| formula | case | method | remark | initial-state O 1s binding-energy shift caused by the defect (one atom 3.6 Å from the defect's centre) [eV] | initial-state O 1s binding-energy shift caused by the defect (one atom 3.7 Å from the defect's centre) [eV] | initial-state N 1s binding-energy shift caused by the defect (one atom 3.7 Å from the defect's centre) [eV] | initial-state N 1s binding-energy shift caused by the defect (one atom 4.3 Å from the defect's centre) [eV] |
|---|---|---|---|---|---|---|---|
| Si$_{4}$O$_{5}$N$_{2}$ on (001) silicon | Si dangling bond (backed by two N and one O) with added F (charge 0; 2.4 Å into the amorphous Si4O5N2 from the interface; nearest its centre are F at 0.8 Å, Si at 0.8 Å and O at 1.9 Å) in a stack | PBEsol on HSE06 geometries | atoms' shifts narrowly missed their lab check; one small model of the interface | 0.01 | -0.01 | 0.08 | 0.03 |